Calculations on the recoil ejection of Al from the surface of restructured form of amorphous Al2O3 with F (Al launched straight out along the surface normal, E_recoil = 20.64 eV, 3×Al-O + 1×Al-F bonds, 2.74 Å under the highest atom, A = 1.11 nm², T = 0 K, one run) with r2SCAN molecular dynamics (remark: a learned potential made the glass) yield an Al height change z(40.81 fs) − z(0) of 3.57 Å, an Al height change z(48.31 fs) − z(0) of 4.01 Å, an Al height change z(57.94 fs) − z(0) of 4.55 Å and an Al height change z(68.18 fs) − z(0) of 5.09 Å.